With binary-encounter-Bethe (BEB) theory on G0W0 levels//ωB97X-D3(BJ), we obtain for gaseous Se(OEt)2 (name: diethoxoselenium) (remark: not checked against measurements) an electron-impact total ionization cross section (TICS) at 10 eV of 0.299 Å², an electron-impact total ionization cross section (TICS) at 12 eV of 0.914 Å², an electron-impact total ionization cross section (TICS) at 15 eV of 2.70 Å², an electron-impact total ionization cross section (TICS) at 20 eV of 6.81 Å², an electron-impact total ionization cross section (TICS) at 30 eV of 13.0 Å² and an electron-impact total ionization cross section (TICS) at 50 eV of 18.2 Å².